DFT results

r²SCAN predicts that ScPt6Cu [P4/mmm] has a mean density of states in a window of roughly ±0.2 eV centred on E_F of 0.891 states/eV per atom.
LDA gives Ti3In [Pm-3m] a mean density of states in a window of roughly ±0.2 eV centred on E_F of 1.093 states/eV per atom.
WC predicts that BaLi2Se2 [I4/mmm] (remark: without LO-TO splitting) has a highest phonon wavenumber at q = 0 (without LO–TO splitting) of 390 cm-1.
PBEsol predicts that LaIrZn [P-6m2] has a volume of 21.2 Å³ per atom.
DD-RSH-CAM gives ordered Cd0.25Hg0.25Zn0.5Te [Cm] (under uniaxial strain of +1% in the [100] direction) a calculated lowest direct band-gap energy E_dir of 1.409 eV.
PBEsol gives MgCoGe [P4/nmm] (+0.75% biaxial strain in the (001) plane) a mean density of states in a window of roughly ±0.2 eV centred on E_F of 0.650 states/eV per atom, an energy relative to the unstrained structure of 1.036 meV atom⁻¹ and an average in-plane stress (σ_xx + σ_yy)/2 (tensile > 0) of 1.222 GPa.
HSE06 gives ordered BeS0.5Se0.5 [P-4m2] (external pressure of 4 GPa) a volume of 15.0 Å³ per atom.
vdW-DF3-opt2 predicts that GeSi5 [I-4m2] (at 2 GPa) has a volume of 20.2 Å³ per atom.
PBEsol predicts that AuCu2In [P4/mmm] (remark: without LO-TO splitting) has a highest phonon wavenumber at q = 0 (without LO–TO splitting) of 192 cm-1.
r²SCAN predicts that Ti3Zn2Ga [P4/mmm] ((001) plane strained biaxially by -1.5%) has a mean density of states in a window of roughly ±0.2 eV centred on E_F of 0.898 states/eV per atom, an energy relative to the unstrained structure of 2.768 meV atom⁻¹ and an average in-plane stress (σ_xx + σ_yy)/2 (tensile > 0) of -2.091 GPa.
PET-MAD-S 1.6 (machine-learned potential) predicts that CsRbS [F-43m] has a minimum optical phonon frequency ω_min at the Γ point (imaginary modes negative) of 69.05 cm-1, an orientation-averaged phonon thermal conductivity at 300 K of 1.407 W m-1 K-1 and a mean phonon thermal conductivity κ_ph at 300 K, excluding phonon-isotope scattering of 1.408 W m-1 K-1.
PET-OMAD-S (machine-learned potential) predicts that In4Ga3P3As4 [R3m] has a minimum optical phonon frequency ω_min at the Γ point (imaginary modes negative) of 27.65 cm-1.